DFT results

[DFT-PBEsol] HfIn (Pnma, orthorhombic): density of electronic states g(E) within roughly 0.2 eV on either side of the Fermi level = 0.604 states/eV per atom
[DFT-r2SCAN] TaMoN2, (10-10) film, about 8 Å thick: density of electronic states g(E) within roughly 0.2 eV on either side of the Fermi level = 0.425 states/eV per atom
[DFT-r2SCAN] platinum digermanide (PtGe2) (Pnnm, orthorhombic): density of electronic states g(E) within roughly 0.2 eV on either side of the Fermi level = 0.332 states/eV per atom
[DFT-r2SCAN] GdPd2P2 (I4/mmm), (100) surface, 6.2 Å film (remark: doubtful): density of electronic states g(E) within roughly 0.2 eV on either side of the Fermi level = 0.498 states/eV per atom, spin polarisation of the electronic states near the Fermi level = 26.19 %
[PBE+D3(BJ)] VPt3Se8 (P-3m1, trigonal), two-dimensional crystal, layer count 1: density of electronic states g(E) within roughly 0.2 eV on either side of the Fermi level = 0.334 states/eV per atom, spin polarisation of the electronic states near the Fermi level = 78.68 %, largest single-site spin moment (m_max) = 1.220 μ_B
[PW91] orthorhombic nickel germanide (Pnma, orthorhombic): density of electronic states g(E) within roughly 0.2 eV on either side of the Fermi level = 0.295 states/eV per atom
[DFT (LDA)] Nb2MoN3(100) surface (Cmcm, orthorhombic), 13.1 Å thick film: density of electronic states g(E) within roughly 0.2 eV on either side of the Fermi level = 0.445 states/eV per atom
[DFT (LDA)] Mo2CoNi(110) surface (Pmmm, orthorhombic), 6.5 Å thick film: density of electronic states g(E) within roughly 0.2 eV on either side of the Fermi level = 1.262 states/eV per atom
[DFT-PBE] copper(II) selenide (CuSe) (P6_3/mmc, hexagonal), (10-10) face, 10.1 Å thick film: density of electronic states g(E) within roughly 0.2 eV on either side of the Fermi level = 0.768 states/eV per atom
[RPBE] Ga2Ta3 (P4/mbm), (100) surface, 3.4 Å film: density of electronic states g(E) within roughly 0.2 eV on either side of the Fermi level = 0.945 states/eV per atom
[DFT-r2SCAN] PdZn, (101)-oriented slab, with a thickness of about 9 Å: density of electronic states g(E) within roughly 0.2 eV on either side of the Fermi level = 0.314 states/eV per atom
[DFT-r2SCAN] NiCu(11-20) surface (P-6m2, hexagonal), 8.6 Å thick film: density of electronic states g(E) within roughly 0.2 eV on either side of the Fermi level = 0.725 states/eV per atom, spin polarisation of the electronic states near the Fermi level = -58.54 %, largest single-site spin moment (m_max) = 0.797 μ_B
[DFT-PBEsol] ordered In0.5Al0.5As0.5Sb0.5 (R3m, rhombohedral): density of electronic states g(E) within roughly 0.2 eV on either side of the Fermi level = 0.442 states/eV per atom, avg. Fermi velocity v_F = 7.994 10⁵ m/s
[DFT-r2SCAN] WMo2 (Cmcm), (001) surface, 4.4 Å film: density of electronic states g(E) within roughly 0.2 eV on either side of the Fermi level = 0.900 states/eV per atom
[RPBE] NbWMo2S8 (Pm, monoclinic), two-dimensional crystal, layer count 1: density of electronic states g(E) within roughly 0.2 eV on either side of the Fermi level = 0.307 states/eV per atom
[DFT-r2SCAN] zinc-blende gadolinium monoxide (remark: not the ground state; doubtful): density of electronic states g(E) within roughly 0.2 eV on either side of the Fermi level = 0.251 states/eV per atom, spin polarisation of the electronic states near the Fermi level = 63.89 %
[DFT-r2SCAN] PdNi2(10-10) surface (P-3m1, trigonal), 6.9 Å thick film: density of electronic states g(E) within roughly 0.2 eV on either side of the Fermi level = 1.054 states/eV per atom, spin polarisation of the electronic states near the Fermi level = -69.85 %, largest single-site spin moment (m_max) = 0.939 μ_B
[DFT-PBEsol] C49-titanium disilicide(001) surface, 7.2 Å thick film (remark: doubtful): density of electronic states g(E) within roughly 0.2 eV on either side of the Fermi level = 0.462 states/eV per atom
[DFT-PBE] InGaBi2, (001) film, about 15 Å thick, with Sb for the outermost Bi (remark: doubtful): density of electronic states g(E) within roughly 0.2 eV on either side of the Fermi level = 0.378 states/eV per atom
[DFT (LDA)] CuSnO2 (P4mm, tetragonal), two-dimensional crystal, N = 2 layers (remark: doubtful): density of electronic states g(E) within roughly 0.2 eV on either side of the Fermi level = 0.398 states/eV per atom
[DFT-PBE] 4H-Ag (P63/mmc): density of electronic states g(E) within roughly 0.2 eV on either side of the Fermi level = 0.283 states/eV per atom, avg. Fermi velocity v_F = 13.41 10⁵ m/s
[DFT-r2SCAN] 3R-calcium disilicide: density of electronic states g(E) within roughly 0.2 eV on either side of the Fermi level = 0.238 states/eV per atom, avg. Fermi velocity v_F = 3.892 10⁵ m/s
[DFT-PBE] NiBi2(001) surface (C2/m, monoclinic), 10.9 Å thick film: density of electronic states g(E) within roughly 0.2 eV on either side of the Fermi level = 0.517 states/eV per atom
[DFT-PBE] CoNiB2(010) surface (Pmc2_1, orthorhombic), 7.8 Å thick film: density of electronic states g(E) within roughly 0.2 eV on either side of the Fermi level = 0.593 states/eV per atom
[DFT-PBEsol] HfNbCN (R3m, rhombohedral): density of electronic states g(E) within roughly 0.2 eV on either side of the Fermi level = 0.333 states/eV per atom, avg. Fermi velocity v_F = 6.688 10⁵ m/s
[DFT-PBEsol] indium bismuthide (InBi) (P4/nmm, tetragonal), (100) face, 7.3 Å thick film (remark: doubtful): density of electronic states g(E) within roughly 0.2 eV on either side of the Fermi level = 0.529 states/eV per atom
[DFT-PBE] LiPd2Sn(110) surface (Fm-3m, cubic), 6.7 Å thick film (remark: doubtful): density of electronic states g(E) within roughly 0.2 eV on either side of the Fermi level = 0.483 states/eV per atom
[DFT-PBEsol] ScTaB2 (Pmn21), (100) surface, 9.4 Å film: density of electronic states g(E) within roughly 0.2 eV on either side of the Fermi level = 0.546 states/eV per atom
[DFT-PBEsol] lithium (Li), (110)-oriented slab, with a thickness of about 10 Å: density of electronic states g(E) within roughly 0.2 eV on either side of the Fermi level = 0.514 states/eV per atom
[r2SCAN+rVV10+SOC] MnP-type palladium monosilicide (Pnma, orthorhombic): density of electronic states g(E) within roughly 0.2 eV on either side of the Fermi level = 0.224 states/eV per atom
[DFT (LDA)] SbGaSe2Te (Cm), sheet, 2 layers: density of electronic states g(E) within roughly 0.2 eV on either side of the Fermi level = 0.128 states/eV per atom
[DFT-PBEsol] BaMn2P2, (101)-oriented slab, thickness of about 11 Å, with substitution of the outermost P by As: density of electronic states g(E) within roughly 0.2 eV on either side of the Fermi level = 0.710 states/eV per atom, spin polarisation of the electronic states near the Fermi level = -36.35 %, largest single-site spin moment (m_max) = 2.679 μ_B